Compound  Space group  Case  Theory  Result
Sc4PtNi2Ga  R-3m  -  DFT-PBEsol  electronic DOS in a window of about ±0.2 eV centered on the Fermi energy 0.652 states/eV per atom; Hill shear modulus 45.30 GPa; Young's modulus (Voigt–Reuss–Hill average) 120.5 GPa; elastic stiffness coefficient c11 185.8 GPa; elastic stiffness coefficient c12 89.21 GPa; elastic stiffness coefficient c13 80.12 GPa
2H-TaSe₂  -  -2% strain applied along the [112̄0] axis  OFR2  electronic DOS in a window of about ±0.2 eV centered on the Fermi energy 0.806 states/eV per atom
Ta4C3P  R-3m  -  r²SCAN+SOC  electronic DOS in a window of about ±0.2 eV centered on the Fermi energy 0.361 states/eV per atom
monoclinic RuTa₅  C2/m, no. 12  -  WC  electronic DOS in a window of about ±0.2 eV centered on the Fermi energy 0.698 states/eV per atom